GGA-PBE run on MoRuCoPtSi8 (P2/m) (remark: doubtful: the cell and its end members may not have kept one structure) finished: energy of mixing from Ru2CoPtSi8 and Mo2CoPtSi8 in the P2/m structure = 23.36 meV/atom